Q: What does optB88-vdW//r²SCAN+rVV10 give for the reaction MoCl5 → MoCl5* (between the inhibitors) at a full inhibitor layer of pinacolborane (bound by HBpin → BC6H12O2* + ½ H2; 2.7 per nm²) on clean W(110) surface (surface cell area 1.48 nm²) (remark: not checked against measurements; the adsorbed precursor is ionized, so this holds only at about one per cell; the inhibitors move aside, over an unknown barrier; the top may be a constrained point on the way into the layer)?
A: The ETS − EIS, with the adsorbed state as initial state (IS) is 1.30 eV.